Crystal & Symmetry & Method & Remark & Energy relative to the composition-weighted average of LiSrCuF$_6$ and LiSrCuCl$_6$ in their P312 forms [meV per atom] \\
\hline
LiSrCuCl$_3$F$_3$ & P1, triclinic & PBEsol & not the ground state; doubtful: the cell and its end members may not have kept one structure & -1.072 \\